First-principles data

We ran transition-state theory on r²SCAN+rVV10 on the reaction O-H* + HfCl4 → O-HfCl3* + HCl at a full inhibitor layer of octylphosphonic acid (bound by OctPO3H2 + OH* → PC8H17O3* + H* + H2O; 5.0 per nm²) on a-HfO2 (6.7 OH/nm²) (1.19 nm² cell, gas at 10 Pa) (remark: not checked against measurements; a surface atom is drawn up, over an unknown barrier; from a constrained structure, not a true saddle; one patch of a glass that a learned potential made; the reference layer relaxed to a lower form; with estimated vibrations) and found that its log10 of the first-order pre-exponential factor for reaction of the adsorbed species in s⁻¹ at 250 °C is 11.4 and its log10 of the rate constant from the adsorbed state in s⁻¹ at 250 °C is -38.7. We ran transition-state theory on r²SCAN+rVV10 on the reaction Ru(tmm)(CO)3 → Ru(CO)3* + tmm* (Ru(tmm)(CO)3 = tricarbonyl(trimethylenemethane)ruthenium) at a full inhibitor layer of butyltrihydroxysilane (bound by Si(nBu)(OH)3 → SiC4H11O3* + ½ H2; 5.4 per nm²) on bare Cu(111) (1.48 nm² cell, gas at 10 Pa) (remark: not checked against measurements; a surface atom is drawn up, over an unknown barrier; from a constrained structure, not a true saddle; its electronic state is in doubt; the reference layer relaxed to a lower form; with estimated vibrations) and found that its log10 of the first-order pre-exponential factor for reaction of the adsorbed species in s⁻¹ at 250 °C is 13.3 and its log10 of the rate constant from the adsorbed state in s⁻¹ at 250 °C is -27.1. We ran transition-state theory on r²SCAN+rVV10 on the reaction [C4H9S]* + ZrCp(NMe2)3 → NMe2* + [C4H9S]Zr(C5H5)(NMe2)2 (ZrCp(NMe2)3 = (cyclopentadienyl)tris(dimethylamido)zirconium) at a full inhibitor layer of butanethiol (bound by BuSH → C4H9S* + ½ H2; 5.6 per nm²) on bare TiN(100) (1.78 nm² cell, gas at 10 Pa) (remark: not checked against measurements; a structure isn't fully relaxed; from a constrained structure, not a true saddle; the reference layer relaxed to a lower form; with estimated vibrations) and found that its log10 of the first-order pre-exponential factor for reaction of the adsorbed species in s⁻¹ at 250 °C is 8.1 and its log10 of the rate constant from the adsorbed state in s⁻¹ at 250 °C is -61.5. We ran transition-state theory on r²SCAN+rVV10 on the reaction [C4H9S]* + SiH2(NEt2)2 → NEt2* + [C4H9S]SiH2(NEt2) (SiH2(NEt2)2 = bis(diethylamino)silane) at a full inhibitor layer of butanethiol (bound by BuSH → C4H9S* + ½ H2; 6.1 per nm²) on bare W(110) surface (1.48 nm² cell, gas at 10 Pa) (remark: not checked against measurements; from a constrained structure, not a true saddle; with estimated vibrations) and found that its log10 of the first-order pre-exponential factor for reaction of the adsorbed species in s⁻¹ at 250 °C is 11.5 and its log10 of the rate constant from the adsorbed state in s⁻¹ at 250 °C is -77.4. When the reaction [C4H9S]* + MoO2Cl2 → Cl* + [C4H9S]MoO2Cl at a full inhibitor layer of butanethiol (bound by BuSH → C4H9S* + ½ H2; 5.9 per nm²) on bare Mo(110) surface (1.54 nm² cell, gas at 10 Pa) is calculated with transition-state theory on r²SCAN+rVV10 (remark: not checked against measurements; from a constrained structure, not a true saddle; the adsorbed precursor is ionized, so this holds only at about one per cell; the top may be a constrained point on the way into the layer; with estimated vibrations), the log10 of the first-order pre-exponential factor for reaction of the adsorbed species in s⁻¹ at 400 °C is 12.2. When the reaction Ru(EtCp)2 → Ru(EtCp)* + EtCp* (Ru(EtCp)2 = bis(ethylcyclopentadienyl)ruthenium) at a full inhibitor layer of aniline (bound by aniline → C6H6N* + ½ H2; 3.3 per nm²) on bare Ru(10-10) surface (0.92 nm² cell, gas at 10 Pa) is calculated with transition-state theory on r²SCAN+rVV10 (remark: not checked against measurements; crowded by its periodic images; from a constrained structure, not a true saddle; r2SCAN+rVV10's magnetism here may be an artefact; the inhibitors move aside, over an unknown barrier; with estimated vibrations), the log10 of the first-order pre-exponential factor for reaction of the adsorbed species in s⁻¹ at 250 °C is 13.6 and the log10 of the rate constant from the adsorbed state in s⁻¹ at 250 °C is -40.1.